[HSE06 on r²SCAN geometries] germanium (space group Fd3̄m), Ti_i at the core of the undissociated screw dislocation, Burgers vector 1/2⟨110⟩, line along ⟨110⟩, core structure: glide set, reconstructed with a double period, one defect per 16.1 Å of line (remark: not checked against measurements; an electronic state is unsure): stable q (core site, EF 48% of the way from VBM to CBM) = -1 e, equilibrium charge state q in the bulk for EF = E_VBM + 48% of Eg = 1 e, 0/-1 charge-state transition energy at the dislocation core, referenced to the bulk valence band edge = 0.26 eV, charge transition level ε(+2/+1) in the bulk, relative to the VBM = 0.18 eV